Crystal  Space group  Theory  Average force constant of the I atoms from the r2SCAN meta-GGA [N/m]
K2HI2O6Cl  No. 29  r²SCAN, harmonic  610